Simulation summary

| Formula | Space group | Case | Theory | Remark | Result |
|---|---|---|---|---|---|
| PdS | P3̄m1 | As at the S position, under +2% of biaxial strain in the (0001) plane, 1 in 18 | r2SCAN+rVV10 | - | density of states within about 0.4 eV of the Fermi level 0.551 states/eV per atom |
| SrCa₂Ga₂ | P4/mbm | - | PBEsol | doubtful | density of states within about 0.4 eV of the Fermi level 0.773 states/eV per atom |
| V₄SbSe₈ | F4̄3m | - | PBEsol | - | density of states within about 0.4 eV of the Fermi level 0.624 states/eV per atom; spin polarisation near the Fermi level -9.60 %; shear modulus (Hill average) 20.29 GPa; Young's modulus (Hill average) 54.82 GPa; elastic constant C11 88.50 GPa; elastic constant C12 47.83 GPa |
| CePdGa6 | P4/mmm | Ge substituting for Ga (next to 5 Ga), 1 in 24 | r²SCAN | - | density of states within about 0.4 eV of the Fermi level 0.617 states/eV per atom; spin polarisation near the Fermi level 49.75 %; largest spin moment on one atom 0.965 μB |
| LaCoC | P4₂/mmc | neutral C vacancy, 24-atom cell | r²SCAN | doubtful | density of states within about 0.4 eV of the Fermi level 0.531 states/eV per atom |
| V₄CoRh₅Pt₂ | C2/m | - | PBEsol | doubtful: it relaxed to a cell whose proportions differ from the given one's by over 8% | density of states within about 0.4 eV of the Fermi level 0.986 states/eV per atom; energy of mixing from V2Rh3Pt and V2Co3Pt in the Cmmm structure 5.928 meV/atom |
| YZrSb | I4/mmm | neutral Zr vacancy, 30-atom cell | r²SCAN | - | density of states within about 0.4 eV of the Fermi level 0.908 states/eV per atom |
| CaLa₂Zn₃ | P4/mmm | neutral Zn-on-La antisite, 24-atom cell | TM | - | density of states within about 0.4 eV of the Fermi level 0.822 states/eV per atom |